Q: What does rVV10 give for MgPb2I6 in C2/m (-1.5% [010] uniaxial strain) (remark: without LO-TO splitting)?
A: The highest Γ-point phonon frequency is 194 cm⁻¹.

Q: What does PBEsol give for TiMo2CN2 in Cm (remark: without LO-TO splitting)?
A: The highest Γ-point phonon frequency is 696 cm⁻¹.

Q: What does PBEsol give for ScPtPdZn in I-4m2?
A: The elastic constant C13 is 142.2 GPa, the elastic constant C33 is 213.0 GPa, the elastic constant C44 is 80.40 GPa, the orientationally averaged unscreened plasma frequency is 5.055 eV, the bare in-plane plasma frequency ωp,ab is 3.373 eV and the c-axis unscreened plasma energy is 7.342 eV.

Q: What does PBEsol give for CaCu2O4 in Pmna (remark: doubtful)?
A: The average high-frequency dielectric constant is 7.717, the average lattice thermal conductivity at room temperature is 7.627 W/(m K), the lattice thermal conductivity (κxx + κyy + κzz)/3 at room temperature with one isotope per element is 7.700 W/(m K) and the directionally averaged long-wavelength refractive index is 2.778.